Simulation summary

Hg₂Zn₂S₃Se in P3m1 was studied in Stillinger-Weber (force field), where its shear modulus (Hill average) equals 27.80 GPa, its Young's modulus (Hill average) equals 74.54 GPa, its elastic constant C11 equals 117.1 GPa, its elastic constant C12 equals 58.82 GPa, its elastic constant C13 equals 56.14 GPa and its elastic constant C33 equals 124.2 GPa.
Sn₂LaTaO₆ in C2/m was studied in SevenNet-l3i5+D3(BJ) (machine-learned potential), where its shear modulus (Hill average) equals 42.44 GPa, its Young's modulus (Hill average) equals 110.2 GPa, its Poisson's ratio (Hill average) equals 0.299, its longitudinal speed of sound in a polycrystal equals 4.608 km/s, its transverse speed of sound in a polycrystal equals 2.468 km/s and its elastic Debye temperature equals 328.6 K.
PbSnZr₂O₆ in P4/mmm was studied in SevenNet-l3i5 (machine-learned potential), where its shear modulus (Hill average) equals 68.23 GPa, its Young's modulus (Hill average) equals 178.2 GPa, its elastic constant C11 equals 292.5 GPa, its elastic constant C12 equals 83.26 GPa, its elastic constant C13 equals 82.61 GPa and its elastic constant C33 equals 293.1 GPa.
Within SevenNet-l3i5 (machine-learned potential), Ru₃CoAl₆ in P3m1 is found to have a shear modulus (Hill average) of 43.74 GPa, a Young's modulus (Hill average) of 118.5 GPa, an elastic constant C11 of 180.2 GPa, an elastic constant C12 of 107.1 GPa, an elastic constant C13 of 103.8 GPa and an elastic constant C33 of 246.6 GPa.
InGaAlAs₃ in P3m1 was studied in DFT (PBE) (remark: doubtful), where its shear modulus (Hill average) equals 30.03 GPa, its Young's modulus (Hill average) equals 76.49 GPa, its elastic constant C11 equals 98.86 GPa, its elastic constant C12 equals 41.81 GPa, its elastic constant C13 equals 27.90 GPa and its elastic constant C33 equals 114.2 GPa.
Within CHGNet 0.3.0 (machine-learned potential), zinc-blende CdTe in F-43m is found to have a shear modulus (Hill average) of 2.57 GPa, a Young's modulus (Hill average) of 7.48 GPa, a Poisson's ratio (Hill average) of 0.455, a longitudinal speed of sound in a polycrystal of 2.379 km/s, a transverse speed of sound in a polycrystal of 0.686 km/s and an elastic Debye temperature of 70.22 K. In the lab, it shows a shear modulus of 14.2 GPa, a Young's modulus of 37 GPa (zincblende), a Poisson's ratio of 0.41 (zincblende), a longitudinal speed of sound of 3.35 km/s (zincblende), a transverse speed of sound of 1.7 km/s (zincblende, 300 K) and a Debye temperature of 162 K.
Within DFT (PBEsol), Pd3Sn in Pm-3m (on the lattice of Ti3Sn) (remark: doubtful: differences from other cells or methods may come from unequal k-meshes, smearings or other settings) is found to have a shear modulus (Hill average) of 40.77 GPa, a Young's modulus (Hill average) of 107.7 GPa, an elastic constant C11 of 143.3 GPa, an elastic constant C12 of 78.15 GPa, an elastic constant C44 of 47.36 GPa and a Poisson's ratio (Hill average) of 0.320.
Within Stillinger-Weber (force field), Cd8SSe4Te3 in P3m1 is found to have a shear modulus (Hill average) of 25.92 GPa, a Young's modulus (Hill average) of 66.05 GPa, an elastic constant C11 of 82.86 GPa, an elastic constant C12 of 31.89 GPa, an elastic constant C13 of 29.38 GPa and an elastic constant C33 of 91.74 GPa.
Na2YS2F in Cmmm (on the lattice of Na2YSe2F) was studied in DFT (PBEsol), where its shear modulus (Hill average) equals 21.64 GPa, its Young's modulus (Hill average) equals 53.91 GPa, its Poisson's ratio (Hill average) equals 0.245, its longitudinal speed of sound in a polycrystal equals 5.010 km/s and its transverse speed of sound in a polycrystal equals 2.910 km/s.
Nb₂AuCuSi₄ in P4̄m2 was studied in PET-MAD-S 1.6 (machine-learned potential), where its shear modulus (Hill average) equals 81.06 GPa, its Young's modulus (Hill average) equals 205.2 GPa, its elastic constant C11 equals 244.2 GPa, its elastic constant C12 equals 136.7 GPa, its elastic constant C13 equals 86.41 GPa and its elastic constant C33 equals 218.3 GPa.
Within DFT (PBE), HfMoN₂ in P3̄m1 is found to have a shear modulus (Hill average) of 189.9 GPa, a Young's modulus (Hill average) of 466.1 GPa, an elastic constant C11 of 465.7 GPa, an elastic constant C12 of 151.1 GPa, an elastic constant C13 of 173.7 GPa and an elastic constant C33 of 677.3 GPa.
Al₂NP in R3m was studied in PBE+D3(BJ), where its shear modulus (Hill average) equals 53.26 GPa, its Young's modulus (Hill average) equals 138.8 GPa, its elastic constant C11 equals 187.4 GPa, its elastic constant C12 equals 81.69 GPa, its elastic constant C13 equals 60.79 GPa and its elastic constant C33 equals 287.9 GPa.